amorphous InGaZnO$_{4}$ surface with 6.9 OH groups per nm², band of the skeletal bend at C bonded to three C and N (mixed with the rock of CH3 bonded to C; the highest in wavenumber of 3 such; one mode per cell) at the reacting site before the step O-SiH2(NHtBu)* + H2O → O-SiH2(OH)* + tBuNH2 (earlier: SiH2(NHtBu)2 binds at O-H and loses NHtBu as tBuNH2), cell area 1.2 nm²; rev-vdW-DF2 (remark: such values missed their lab check in r2SCAN+rVV10; one small patch, and a learned potential made the glass); wave number (harmonic): 446 cm⁻¹
amorphous ZrF4, reaction Zr* + 4 F* + 3 H2(g) → Zr vacancy + ZrH3F(g) + 3 HF(g) at a top Zr atom (originally bonded to 6 F), 1.39 nm² cell; ωB97M-V//r²SCAN+rVV10 (remark: r2SCAN+rVV10 missed its lab check on which materials etch; one site of one small amorphous model); energy change of the overall reaction per etched atom: 9.69 eV